Crystal; Space group; Theory; Result
Au₆CuGa₂; C2/m, #12; DFT (r2SCAN); "lightness in the CIE L*a*b* color space 88; CIE a* 0.00; b* (CIELAB color) 8; chroma in the CIE L*a*b* colour space 8"
BF₅Tl; P1̄, #2; DFT (r2SCAN); ΔHf -2.62 eV per atom